Calculated properties

[DFT (r2SCAN)] HgIn2PbCl4 [C2/m], (010) slab, film thickness 4.3 Å: surface energy = 0.15 J/m2
[DFT (PBEsol)] SrHg2In2 [I4/mmm]: density of states within about 0.2 eV of the Fermi level = 0.362 states/eV per atom
[DFT (PBEsol)] AgCu3Au4Sn4 [C2/m]: volume = 18.3 Å³/atom
[DFT (PBEsol)] CoPS [Pmn21]: shear modulus (Hill average) = 125.7 GPa, Young's modulus (Hill average) = 304.3 GPa, Poisson's ratio (Hill average) = 0.210, longitudinal speed of sound in a polycrystal = 8.136 km/s, transverse speed of sound in a polycrystal = 4.928 km/s, elastic Debye temperature = 688.9 K
[hybrid DFT (HSE06)] Ra2YOsO6 [Fm-3m], Se substituting for O, 1 in 18 (remark: not the ground state; doubtful: it includes the strain energy of another functional's geometry): substitution energy = 4.57 eV
[vdW-DF-cx] PtTa2S6 [C2/m], Br-for-S substitution (site 2 of 3), 1 out of 18: density of states within about 0.4 eV of the Fermi level = 0.148 states/eV per atom
[DFT (LDA)] Al2Ga4SeS5 [Cm] (remark: doubtful): mean electron mass = 0.51 m_e
[HISS] Ag8PdZnAl2 [Cm], short dopant–dopant distance: density of states within about 0.4 eV of the Fermi level = 0.240 states/eV per atom
[hybrid DFT (HSE06)] Na2Ba2UO2S4 [P-1], neutral interstitial Ba, pure-element reservoirs, 44-atom supercell (remark: doubtful: it includes the strain energy of another functional's geometry): defect formation energy = -2.68 eV
[HSE06+D3(BJ)] 1T-TiSe2 [P-3m1], C substituting for Se, 1 in 18: density of states within about 0.4 eV of the Fermi level = 0.196 states/eV per atom
[DFT (r2SCAN)] CaPt4Ge2 [P42/mnm], (001) slab, film thickness 5.9 Å: density of states within about 0.2 eV of the Fermi level = 0.345 states/eV per atom
[DFT (r2SCAN)] SrNiCuSi [R3m], (11-20) slab, film thickness 6.1 Å: work function = 3.37 eV
[DFT (PBEsol)] Au3In2Sn, (010) film, about 8 Å thick (on the ordered crystal's own axes), with Sb for the outermost In: mean distance to the nearest neighbour = 2.744 Å, height between the outermost atoms = 6.391 Å, distance from a replaced site to the nearest atom of the rest of the film = 2.723 Å
[DFT (r2SCAN)] MoPtPdNi [P4mm]: density of states within about 0.2 eV of the Fermi level = 0.777 states/eV per atom, mean Fermi velocity = 4.355 10⁵ m/s
[GAM] La4N2SSe2 [C2/m], (010) slab, film thickness 4.0 Å: electron affinity = 2.23 eV
[DFT (PBEsol)] Sc2Pd2Ga [Immm], (001) slab, film thickness 11.5 Å: density of states within about 0.2 eV of the Fermi level = 0.668 states/eV per atom